Calculated properties

[DFT (r2SCAN)] Al3EuPd2 (P6/mmm, No. 191): ⟨q_Bader⟩(Eu) = 1.33 e, ⟨q_Bader⟩(Pd) = -2.30 e, ⟨q_Bader⟩(Al) = 1.09 e
[r2SCAN+rVV10] Ac2S6Tl3Y (C2/m, No. 12): ⟨q_Bader⟩(Tl) = 0.59 e, ⟨q_Bader⟩(Y) = 2.03 e, ⟨q_Bader⟩(Ac) = 2.06 e, ⟨q_Bader⟩(S) = -1.32 e
[r2SCAN+rVV10] Na2PaSe4Sn (P2/m, No. 10): ⟨q_Bader⟩(Na) = 0.86 e, ⟨q_Bader⟩(Pa) = 2.06 e, ⟨q_Bader⟩(Sn) = 0.97 e, ⟨q_Bader⟩(Se) = -1.19 e
[r2SCAN+U+rVV10] Br9Cr2K3Na (P-3m1, No. 164): ⟨q_Bader⟩(K) = 0.89 e, ⟨q_Bader⟩(Na) = 0.86 e, ⟨q_Bader⟩(Cr) = 1.41 e, ⟨q_Bader⟩(Br) = -0.71 e
[DFT (r2SCAN)] Au2PtSc (P4mm, No. 99): ⟨q_Bader⟩(Sc) = 1.72 e, ⟨q_Bader⟩(Pt) = -0.85 e, ⟨q_Bader⟩(Au) = -0.43 e
[r2SCAN+rVV10] C16H13BrO2 (Cc, No. 9): ⟨q_Bader⟩(C) = 0.10 e, ⟨q_Bader⟩(H) = 0.06 e, ⟨q_Bader⟩(O) = -1.16 e, ⟨q_Bader⟩(Br) = -0.07 e
[r2SCAN+rVV10] C6H3N2SBr (P-1): ⟨q_Bader⟩(C) = 0.17 e, ⟨q_Bader⟩(H) = 0.09 e, ⟨q_Bader⟩(N) = -1.34 e, ⟨q_Bader⟩(S) = 1.49 e, ⟨q_Bader⟩(Br) = -0.06 e
[r2SCAN+rVV10] La7CoCl12 (R-3): ⟨q_Bader⟩(La) = 1.66 e, ⟨q_Bader⟩(Co) = -2.33 e, ⟨q_Bader⟩(Cl) = -0.77 e
[r2SCAN+rVV10] Cl5CsMgZn (C2/c, No. 15): ⟨q_Bader⟩(Cs) = 0.87 e, ⟨q_Bader⟩(Mg) = 1.75 e, ⟨q_Bader⟩(Zn) = 1.19 e, ⟨q_Bader⟩(Cl) = -0.76 e
[DFT (r2SCAN)] CoLa2Si3 (Fmmm, No. 69): ⟨q_Bader⟩(La) = 1.49 e, ⟨q_Bader⟩(Co) = -0.66 e, ⟨q_Bader⟩(Si) = -0.77 e
[DFT (r2SCAN)] Ba2CuPt6Si (R-3m, No. 166): ⟨q_Bader⟩(Ba) = 1.37 e, ⟨q_Bader⟩(Pt) = -0.70 e, ⟨q_Bader⟩(Cu) = 0.15 e, ⟨q_Bader⟩(Si) = 1.33 e
[DFT (r2SCAN)] MnNiSb2 (P-3m1, No. 164): ⟨q_Bader⟩(Mn) = 0.67 e, ⟨q_Bader⟩(Ni) = -0.25 e, ⟨q_Bader⟩(Sb) = -0.21 e